DFT results

crystal & space group & method & calculated VBM–CBM gap [eV] \\
\hline
ScInN$_{2}$ & Cm & HSEsol & 2.41 \\